DFT results

Calculations on the point defect Heᵢ in Co₆FeMn (#38) with r²SCAN yield a He–host binding energy for a single guest atom of -4.79 eV, a ΔV on adding one He atom of 7.7 Å³ and a ΔM_tot of the cell on adding one He atom of 0.25 μ_B.

Calculations on interstitial He in Zn2SiO4 (Pbca) with r²SCAN yield a He–host binding energy for a single guest atom of -1.02 eV, a ΔV on adding one He atom of 3.8 Å³ and a ΔM_tot of the cell on adding one He atom of 0.00 μ_B.

With r²SCAN, we obtain for the point defect Heᵢ in Rh₂Y₃Si₃ (#63) (remark: in a cell of 32 atoms) a He–host binding energy for a single guest atom of -1.09 eV and a ΔV on adding one He atom of 3.0 Å³.

With r²SCAN, we obtain for the point defect Heᵢ in AlZr₄C₃ (#194) a He–host binding energy for a single guest atom of -2.08 eV, a ΔV on adding one He atom of 4.0 Å³ and a ΔM_tot of the cell on adding one He atom of 0.00 μ_B.